Crystal, Symmetry, Method, Result
C8H10Br2N6Zn, P-1, r2SCAN+rVV10 shifted to the HSE06 gap, refractive index n (λ → ∞) 1.77; ion-clamped dielectric constant 3.14; real part of the complex refractive index at 589 nm 1.82; birefringence Δn at long wavelengths 0.170; refractive-index anisotropy at 589 nm 0.187; Abbe number V_d 23
Ba3TiTa4O15, P4/mbm, r2SCAN shifted to the HSE06 gap, refractive index n (λ → ∞) 2.15; ion-clamped dielectric constant 4.62; real part of the complex refractive index at 589 nm 2.22; birefringence Δn at long wavelengths 0.066; refractive-index anisotropy at 589 nm 0.088; Abbe number V_d 23
La5 N1 O2 S4, C2/m, r2SCAN shifted to the HSE06 gap, refractive index n (λ → ∞) 2.39; ion-clamped dielectric constant 5.72; real part of the complex refractive index at 589 nm 2.52; birefringence Δn at long wavelengths 0.071; refractive-index anisotropy at 589 nm 0.090; threshold energy for direct absorption of 1 per micrometer 2.88 eV
FePdCl5, C2/c, r2SCAN+U+rVV10 shifted to the HSE06 gap, refractive index n (λ → ∞) 2.11; ion-clamped dielectric constant 4.45; real part of the complex refractive index at 589 nm 2.37; birefringence Δn at long wavelengths 0.339; refractive-index anisotropy at 589 nm 0.567; threshold energy for direct absorption of 1 per micrometer 2.29 eV
Bi1 K2 Sc1 Se4, P2/m, r2SCAN shifted to the HSE06 gap + SOC, refractive index n (λ → ∞) 2.74; ion-clamped dielectric constant 7.51; real part of the complex refractive index at 589 nm 3.31; birefringence Δn at long wavelengths 0.390; refractive-index anisotropy at 589 nm 0.810; threshold energy for direct absorption of 1 per micrometer 2.10 eV
Ba2SrUO6, R-3, r2SCAN shifted to the HSE06 gap + SOC, refractive index n (λ → ∞) 1.92; ion-clamped dielectric constant 3.69; real part of the complex refractive index at 589 nm 1.96; birefringence Δn at long wavelengths 0.024; refractive-index anisotropy at 589 nm 0.026; Abbe number V_d 37
Bi1 Cl1 Cr1 O4, C2/m, r2SCAN shifted to the HSE06 gap, refractive index n (λ → ∞) 2.27; ion-clamped dielectric constant 5.15; real part of the complex refractive index at 589 nm 2.40; birefringence Δn at long wavelengths 0.178; refractive-index anisotropy at 589 nm 0.201; Abbe number V_d 12
Ba2IrF8, C2/m, r2SCAN shifted to the HSE06 gap, refractive index n (λ → ∞) 1.55; ion-clamped dielectric constant 2.40; real part of the complex refractive index at 589 nm 1.57; birefringence Δn at long wavelengths 0.055; refractive-index anisotropy at 589 nm 0.070; threshold energy for direct absorption of 1 per micrometer 3.28 eV